[ωB97X-D3(BJ)] an intermediate of the gas-phase ligand exchange NiCl2 + Al(C2H5)3 → Ni(C2H5)Cl + Al(C2H5)2Cl, triplet, with both the old and the new bonds: Al-Cl distance (bond that the reaction forms) = 2.24 Å, Al-Cl Mayer bond order (bond that the reaction forms) = 0.78
[ωB97X-D3(BJ)] the gas-phase ligand exchange MoO2(CH3)Cl + Al(CH3)3 → MoO2(CH3)2 + Al(CH3)2Cl: Al-Cl distance (new bond in the second product) = 2.11 Å, Al-Cl Mayer bond order (new bond in the second product) = 1.14, Hirshfeld charge on the Al in the second product = 0.58 e
[ωB97X-D3(BJ)] AlCl₃ + CH₃SH → Al(CH₃S)Cl₂ + HCl (gas-phase protonolysis): Al-Cl distance (reacting bond in the first reactant) = 2.07 Å, Al-Cl Mayer bond order (reacting bond in the first reactant) = 1.27, Hirshfeld charge on the Al in the first reactant = 0.54 e, H-S distance (reacting bond in the second reactant) = 1.34 Å, H-S Mayer bond order (reacting bond in the second reactant) = 0.98
[ωB97X-D3(BJ)] precursor complex in the gas-phase ligand metathesis of WO₂Cl₂ with AlH(CH₃)₂ giving WH(O)₂Cl and Al(CH₃)₂Cl, singlet state: Al-Cl distance (bond that the reaction forms) = 4.15 Å, Al-Cl Mayer bond order (bond that the reaction forms) = 0.00
[ωB97X-D3(BJ)] the reactant complex of the gas-phase ligand exchange CrO2Cl2 + AlI3 → CrO2ClI + AlClI2, singlet: Al-Cl distance (bond that the reaction forms) = 4.64 Å, Al-Cl Mayer bond order (bond that the reaction forms) = 0.00
[ωB97X-D3(BJ)] gas-phase ligand-exchange TS for Al(C₂H₅)₂Cl + Zn(C₂H₅)₂ → Al(C₂H₅)₃ + Zn(C₂H₅)Cl, on the singlet potential energy surface: Al-Cl distance (breaking bond) = 2.11 Å, Al-Cl Mayer bond order (breaking bond) = 1.12, Zn-C distance (breaking bond) = 1.96 Å, Zn-C Mayer bond order (breaking bond) = 0.96, Al-C distance (forming bond) = 3.76 Å, Al-C Mayer bond order (forming bond) = 0.00